DFT results

crystal, theory, remark, result
"crystalline Zr3Mo on amorphous hafnium oxide, with 2 interfacial O atoms per nm²", r²SCAN, a learned potential made the glass; this method failed its lab check, "Φ_m,eff 3.522 eV"
Nb3Zr on amorphous Al2O3, r²SCAN, a learned potential made the glass; this method failed a lab check: effective work function on HfO₂, "Φ_m,eff 3.732 eV"
Cd3Nb on amorphous zirconia, r²SCAN, a learned potential made the glass; this method failed a lab check: effective work function on HfO₂, "Φ_m,eff 3.808 eV"
CoRh on amorphous hafnium oxide, r²SCAN, a learned potential made the glass; this method failed a lab check: effective work function on HfO₂, "Φ_m,eff 4.617 eV"
Ir3Al on amorphous silica, r²SCAN, a learned potential made the glass, "Φ_m,eff 4.717 eV; vacuum work function of the separated metal slab 4.698 eV; work of separation with slabs frozen at the interface geometry 1.076 J/m²"
largely disordered Sr3Nb on amorphous HfO2, r²SCAN, a learned potential made the glass; this method failed its lab check, "Φ_m,eff 3.412 eV"
Zn3Cd on amorphous hafnium oxide, r²SCAN, a learned potential made the glass; this method failed a lab check: effective work function on HfO₂, "Φ_m,eff 3.777 eV"
Co3In on amorphous zirconia, r²SCAN, a learned potential made the glass; this method failed a lab check: effective work function on HfO₂, "Φ_m,eff 4.106 eV"
crystalline Nb3Cr on amorphous hafnium oxide, r²SCAN, a learned potential made the glass; this method failed its lab check, "Φ_m,eff 3.773 eV"
PdW on amorphous zirconia, r²SCAN, a learned potential made the glass; this method failed a lab check: effective work function on HfO₂, "Φ_m,eff 4.263 eV"
W3Tl on amorphous silica, r²SCAN, a learned potential made the glass, "Φ_m,eff 4.100 eV; vacuum work function of the separated metal slab 4.072 eV; work of separation with slabs frozen at the interface geometry 0.304 J/m²"
crystalline Ti3AlN4 on amorphous alumina, r²SCAN, a learned potential made the glass; this method failed its lab check, "Φ_m,eff 3.419 eV"
triniobium aluminide on amorphous hafnium oxide, r²SCAN, a learned potential made the glass; this method failed a lab check: effective work function on HfO₂, "Φ_m,eff 3.699 eV"
Mo3Sc on amorphous silica, r²SCAN, a learned potential made the glass, "Φ_m,eff 3.659 eV; vacuum work function of the separated metal slab 3.127 eV"
IrPt on amorphous ZrO2, r²SCAN, a learned potential made the glass; this method failed a lab check: effective work function on HfO₂, "Φ_m,eff 5.042 eV"
crystalline Au3Cu on amorphous alumina, r²SCAN, a learned potential made the glass; this method failed its lab check, "Φ_m,eff 5.061 eV"
largely disordered AgCr on amorphous hafnium oxide, r²SCAN, a learned potential made the glass; this method failed its lab check, "Φ_m,eff 3.907 eV"
Ir3Cd on amorphous zirconia, r²SCAN, a learned potential made the glass; this method failed a lab check: effective work function on HfO₂, "Φ_m,eff 4.183 eV"
largely disordered Be3Pt on amorphous alumina, r²SCAN, a learned potential made the glass; this method failed its lab check, "Φ_m,eff 4.200 eV"
Ti3W on amorphous silica, r²SCAN, a learned potential made the glass, "Φ_m,eff 3.737 eV; vacuum work function of the separated metal slab 3.578 eV; work of separation with slabs frozen at the interface geometry 3.218 J/m²"
crystalline WZrC2 on amorphous alumina, r²SCAN, a learned potential made the glass; this method failed its lab check, "Φ_m,eff 3.918 eV"
"crystalline MoZrC2 on amorphous alumina, with 4.5 interfacial O atoms per nm²", r²SCAN, a learned potential made the glass; this method failed its lab check, "Φ_m,eff 4.176 eV"
InMo on amorphous alumina, r²SCAN, a learned potential made the glass; this method failed a lab check: effective work function on HfO₂, "Φ_m,eff 3.957 eV"
AgHf on amorphous hafnium oxide, r²SCAN, a learned potential made the glass; this method failed a lab check: effective work function on HfO₂, "Φ_m,eff 3.580 eV"